{"compound": "In2Al5Sb7", "space_group": "I-4m2, tetragonal", "method": "r2SCAN meta-GGA", "remark": "doubtful", "mean electron mass [electron masses]": 0.17}
{"compound": "triiodoborane (BI3)", "space_group": "P63/m, hexagonal", "system": "at a pressure of 2 GPa", "method": "TM", "calculated band gap [eV]": 2.49}